Calculated properties

schmitterite (O₅TeU)
functional: r²SCAN+D4
E_exf per unit area: 40.8 meV/Å^2
exfoliation energy E_exf (dispersion term omitted): 26.4 meV/Å^2

tetragonal AlO₆ScTe (P4₂nm)
functional: r²SCAN+rVV10
calculated E_gap: 3.17 eV

monoclinic CS₃Tl₂ (C2/c), P(S) defect
functional: r²SCAN+rVV10, against HSE06's band edges
deepest defect transition level, from the nearer of the VBM and CBM: 1.05 eV
E_C − E_D: 1.58 eV
dopant acceptor level above the VBM: 1.05 eV

CsLaIr4Ge2Si2 (P4/mmm)
functional: r2SCAN
ΔE_f: -0.75 eV atom⁻¹

CaNiAs (I41md), (112) surface
functional: RPBE
DFT (RPBE) adsorption energy for H*: -0.48 eV

spinel CuRh₂S₄ (Fd3̄m)
functional: r2SCAN
G-modulus: 37 GPa
modulus of elasticity: 101 GPa

Zn3N2 (Ia-3)
functional: r²SCAN, with faces that a learned potential relaxed and DFT didn't
E_f (5 nm NP, from slabs relaxed by MLIP, not DFT): 0.074 eV atom⁻¹

orthorhombic AlCuLi (Imma), (211) facet
functional: r2SCAN
vacuum work function: 4.19 eV